DFT results

TM run on SrLa3Te4 in Cmmm (remark: doubtful: it includes the strain energy of another functional's geometry) finished: formation energy = -1.7 eV per atom
LAK run on copper zinc oxide (CuZn5O6) in P3m1 (remark: doubtful: it includes the strain energy of another functional's geometry) finished: formation energy = -1.6 eV per atom
HSE06 run on intermetallic TiAu6Zn in P4/mmm (remark: doubtful: it relaxed to a cell whose proportions differ from the given one's by over 8%) finished: formation energy = -0.2 eV per atom
SevenNet-0 (machine-learned potential) run on iron aluminum germanide (FeAlGe) in I4mm finished: formation energy = -0.2 eV per atom